Computed values

According to r2SCAN+rVV10, NaCl-type neodymium monoselenide has a formation energy of -2.14 eV per atom. In experiments on it, the formation enthalpy is -359.82 kJ/mol, or -1.8647 eV/atom.